Calculated properties

Ag1 Cd1 Cu1 Se4 Sn1 (I-4) was studied in r2SCAN+rVV10, where its E equals 43 GPa.